Q: What does DFT (LDA) give for a silicon dopant on a carbon site in hexagonal Hf₄GeC₂P [No. 187] (1 of 8 replaced)?
A: The DOS near E_F (about ±0.4 eV) is 0.330 states/eV per atom.

Q: What does optPBE-vdW give for a (010)-oriented monoclinic Rb₂ZrCl₄Br₂ surface [No. 12] (7.2 Å thick film) (remark: doubtful: it includes the strain energy of another functional's geometry)?
A: The surface energy is 0.2 J/m^2.

Task: estimate the DFT (r2SCAN) result for a cadmium dopant on a magnesium site (next to 3 Ca, 1 Mg and 12 Zn) in monoclinic CaMg₃Zn₈ [No. 8] (1 of 9 replaced).
Answer: DOS near E_F (about ±0.4 eV) 0.284 states/eV per atom

Q: What does BEEF-vdW give for a carbon dopant on a phosphorus site in cubic BaIrP [No. 198] (1 of 16 replaced) (remark: doubtful: it includes the strain energy of another functional's geometry)?
A: The substitutional energy is 3.3 eV.

Q: What does DFT (PBEsol) give for Ga2Al3AsSb4 [Cm] (remark: without LO-TO splitting)?
A: The highest Γ-point phonon frequency is 339 cm^-1.

Task: estimate the DFT (LDA) result for Hf4NiSi [P4/mcc].
Answer: DOS near E_F (about ±0.4 eV) 0.981 states/eV per atom

Task: estimate the r2SCAN+SOC result for orthorhombic AuAg [No. 51].
Answer: V/N 17 Å^3/atom

Q: What does DFT (r2SCAN) give for a phosphorus dopant on a germanium site (site 1 of 11) in monoclinic SnGe₁₁ [No. 6] (1 of 44 replaced) (remark: doubtful)?
A: The DOS near E_F (about ±0.4 eV) is 0.103 states/eV per atom.

Q: What does DFT (PBEsol) give for Ag substituting for Pd in MoSi2-type Ti2Pd [I4/mmm] (1 in 9)?
A: The DOS near E_F (about ±0.4 eV) is 0.784 states/eV per atom.

Q: What does SevenNet-l3i5+D3(BJ) (machine-learned potential) give for rhombohedral LaSc₂AlO₆ [No. 146]?
A: The E_form is -3.4 eV atom⁻¹.

Q: What does DFT (r2SCAN) give for Ge substituting for Ga (next to 2 As and 2 P) in Ga2Al4P3As3 [Pmm2] (1 in 4)?
A: The a is 3.966 Å, the lattice parameter b is 3.945 Å, the lattice parameter c is 16.65 Å, the avg. dopant–NN distance (4 neighbors) is 2.451 Å and the atomic volume change ΔΩ/Ω_0 is 0.412 %.

Q: What does MS-B86bl give for a silver dopant on a magnesium site in zincblende MgSe [No. 216] (1 of 27 replaced) (remark: doubtful: it includes the strain energy of another functional's geometry)?
A: The substitutional energy is 3.6 eV.

Task: estimate the DFT (PBEsol) result for orthorhombic CuAgZnBr₄ [No. 16].
Answer: ρ 4.888 g/cm3, average nearest-neighbor distance 2.457 Å, a 5.477 Å, lattice parameter b 5.660 Å, lattice parameter c 6.098 Å and average distance between Cu and its 4 nearest neighbours 2.434 Å

Q: What does DFT (LDA) give for a nickel dopant on a selenium site (3-fold site) in monoclinic Bi₂Se₃O₁₀ [No. 15] (1 of 6 replaced) (remark: doubtful: it includes the strain energy of another functional's geometry)?
A: The substitutional energy is 3.1 eV.

Q: What does DFT (PBEsol) give for a (10-10)-oriented hexagonal YNb₂B₆ surface [No. 191] (9.4 Å thick film)?
A: The work function Φ is 5.0 eV.

Task: estimate the DFT (PBEsol) result for tetragonal Mg₅Pd₄Ni [No. 123].
Answer: DOS near E_F (about ±0.4 eV) 0.337 states/eV per atom

Q: What does TM give for hexagonal LaHfGe₃ [No. 194]?
A: The DOS near E_F (about ±0.4 eV) is 0.258 states/eV per atom.

Task: estimate the DFT (PBEsol) result for the (11-20) surface of AlB2-type BaGa2 [P6/mmm] (4.4 Å film) (remark: doubtful).
Answer: DOS near E_F (about ±0.2 eV) 0.556 states/eV per atom

Task: estimate the DFT (PBEsol) result for Au5Cu2 [C2/c].
Answer: DOS near E_F (about ±0.4 eV) 0.314 states/eV per atom

Q: What does hybrid DFT (HSE06) give for a (010)-oriented monoclinic Ti₃Se₄ surface [No. 12] (6.9 Å thick film) (remark: doubtful: it includes the strain energy of another functional's geometry)?
A: The surface energy is 0.7 J/m^2.

Q: What does BEEF-vdW give for cubic Pd₂CuAs [No. 225]?
A: The DOS near E_F (about ±0.4 eV) is 0.433 states/eV per atom.

Q: What does r2SCAN+D3(BJ)-ATM give for Sn substituting for Al in SrAlSi2 [P-3m1] (5.56% Sn)?
A: The DOS near E_F (about ±0.4 eV) is 0.172 states/eV per atom.

Task: estimate the HISS result for tetragonal Zr₂MnIr₂NiAl₂ [No. 115].
Answer: DOS near E_F (about ±0.4 eV) 0.254 states/eV per atom

Task: estimate the DFT (PBEsol) result for a neutral platinum-site vacancy in tetragonal CrPt₂Al [No. 123] (32-atom cell, μ_i = μ_i(pure element)).
Answer: formation energy E_f 2.6 eV

Q: What does DFT (LDA) give for Ge substituting for Si in Co2FeSi [Fm-3m] (1 in 8) (remark: doubtful: it includes the strain energy of another functional's geometry)?
A: The substitutional energy is 0.9 eV.

Q: What does hybrid DFT (HSE06) give for monoclinic Pt₄CuGa [No. 12]?
A: The DOS near E_F (about ±0.2 eV) is 0.334 states/eV per atom.

Q: What does HSEsol give for zircon-type CeSiO₄?
A: The theoretical smallest direct gap is 3.351 eV.

Task: estimate the rSCAN result for a gallium dopant on a boron site in AlB2-type ScB₂ (1 of 16 replaced).
Answer: DOS near E_F (about ±0.4 eV) 0.291 states/eV per atom

Q: What does hybrid DFT (HSE06) give for the (11-20) surface of Ga3AlPAs3 [P3m1] (4.0 Å film)?
A: The electron affinity (EA) is 3.5 eV.

Q: What does DFT (LDA) give for a (110)-oriented tetragonal NbIr₈ surface [No. 139] (17.4 Å thick film)?
A: The work function Φ is 5.2 eV.

Q: What does r2SCAN+SOC give for a (010)-oriented orthorhombic Zr₃NbN₃ surface [No. 63] (9.0 Å thick film)?
A: The DOS near E_F (about ±0.2 eV) is 0.514 states/eV per atom.

Task: estimate the SOGGA11 result for CuZn2GaSe4 [R3m].
Answer: DOS near E_F (about ±0.4 eV) 0.200 states/eV per atom